Computed values

ωB97M-V/SMD//B3LYP-D4 run on H3PO4-facilitated water attack on cluster-modeled SiO2 (Si(OH)3-OSiH3) with Si-O bond rupture in an aqueous medium, 3 further explicit waters, etchant at 1 mol/L, associative path (remark: this method missed its lab check) finished: IM3 adduct electronic energy (vs. free reactants) = 1.3 kJ mol⁻¹
ωB97M-V/SMD//B3LYP-D4 run on aqueous-phase Si–N bond cleavage by H2O in the silicon nitride model cluster Si(NHSiH3)(NH2)2-NHSiH3, 3 further explicit waters, in pure water, associative path (remark: this method missed its lab check) finished: IM3 adduct electronic energy (vs. free reactants) = -18.7 kJ mol⁻¹